Computed values

Crystal  Space group  Functional  Result
monoclinic TaOBr2  C2/m  hybrid DFT (HSE06)  calculated smallest valence-to-conduction band separation at the same k-point 1.99 eV
CsCl-type CsF  Pm-3m  hybrid DFT (HSE06)  calculated smallest valence-to-conduction band separation at the same k-point 7.99 eV
BePdS2  P-4m2  hybrid DFT (HSE06)  calculated smallest valence-to-conduction band separation at the same k-point 2.00 eV
orthorhombic CsPbBi  Imm2  hybrid DFT (HSE06)  calculated smallest valence-to-conduction band separation at the same k-point 0.72 eV
tetragonal CaSnTe2  P4/mmm  hybrid DFT (HSE06)  calculated smallest valence-to-conduction band separation at the same k-point 0.72 eV
Na3SbO4  P2/c  hybrid DFT (HSE06)  calculated smallest valence-to-conduction band separation at the same k-point 4.15 eV
monoclinic K2(ClF4)(HF2)  C2/m  hybrid DFT (HSE06)  calculated smallest valence-to-conduction band separation at the same k-point 6.09 eV; calculated density 2.17 g/cm³; energy above the convex hull of competing phases 5 meV/atom
tetragonal NbOCl3  P-42_1m  hybrid DFT (HSE06)  calculated smallest valence-to-conduction band separation at the same k-point 4.19 eV
tetragonal BaSn4Te5  I4/m  hybrid DFT (HSE06)  calculated smallest valence-to-conduction band separation at the same k-point 1.05 eV
tetragonal Li2SnAs2  I-42d  DFT (r2SCAN)  calculated smallest valence-to-conduction band separation at the same k-point 1.26 eV
cubic ZrIrBi  F-43m  hybrid DFT (HSE06)  calculated smallest valence-to-conduction band separation at the same k-point 0.91 eV
rhombohedral PbBi2S4  R-3m  hybrid DFT (HSE06)  calculated smallest valence-to-conduction band separation at the same k-point 1.34 eV; calculated band gap with SOC 0.72 eV
monoclinic CsSnIF2  Cm  DFT (r2SCAN)  calculated smallest valence-to-conduction band separation at the same k-point 4.02 eV
monoclinic W2O5Cl2  C2/m  hybrid DFT (HSE06)  calculated smallest valence-to-conduction band separation at the same k-point 2.63 eV
tetragonal K4InBr5  I4/m  hybrid DFT (HSE06)  calculated smallest valence-to-conduction band separation at the same k-point 3.67 eV
InSn2Cl5  I4/mcm  hybrid DFT (HSE06)  calculated smallest valence-to-conduction band separation at the same k-point 3.74 eV
orthorhombic RbK2Se3  Amm2  hybrid DFT (HSE06)  calculated smallest valence-to-conduction band separation at the same k-point 2.20 eV
orthorhombic Cs3LiAg2Te3  Cmcm  r²SCAN+rVV10  calculated smallest valence-to-conduction band separation at the same k-point 1.68 eV
rhombohedral Mn3MoO6  R3  r²SCAN+U  calculated smallest valence-to-conduction band separation at the same k-point 1.18 eV
triclinic Lu2Zr3O9  P-1  DFT (r2SCAN)  calculated smallest valence-to-conduction band separation at the same k-point 4.27 eV
orthorhombic LiBBr4  Cmcm  hybrid DFT (HSE06)  calculated smallest valence-to-conduction band separation at the same k-point 5.01 eV
tetragonal BaMn2As2  I4/mmm  hybrid DFT (HSE06)  calculated smallest valence-to-conduction band separation at the same k-point 1.33 eV
tetragonal Cs2Ag2TiS4  P4_2/mcm  hybrid DFT (HSE06)  calculated smallest valence-to-conduction band separation at the same k-point 2.88 eV
trigonal CaIn2Te3I2  P3m1  hybrid DFT (HSE06)  calculated smallest valence-to-conduction band separation at the same k-point 1.55 eV